Computed values

compound; space group; system; functional; remark; computed band-gap energy [eV]
hexagonal Hf3PdCoCuAl3; P-6; -; PBEsol; -; 0.00
ZrIrNiSn; R3m; -1.2% uniaxial strain along [11-20]; r2SCAN; -; 0.00
Y4PdAu2Zn; R-3m; +2% uniaxial strain along [11-20], other dimensions held; HSE06; -; 0.00
tetragonal CdTaNO2; P4mm; -; WC; -; 0.39
Ba3In2Se6; I4/mmm; -; HSE06; -; 0.00
triclinic MnGe2F6; P-1; -; HSE06; -; 4.64
trigonal ScAgSe2; P-3m1; -; HSE12; -; 1.88
tetragonal Zr3W2; I4/mmm; on the lattice of Ta3W2; rMS-RPBEl; -; 0.00
monoclinic ferrocene (C10H10Fe); -; -; HSEsol; -; 4.82
cubic BiTlF6; Fm-3m; +2.4% uniaxial strain along [001], other dimensions held; HSE06; -; 3.37
MnFe5Ga4; P4/mmm; +2.25% shear strain between [100] and [001]; HSE06; doubtful: it relaxed to a cell whose proportions differ from the given one's by over 8%; 0.00
Zn3Hg5Se4Te4; Cm; -; HSE06; -; 0.18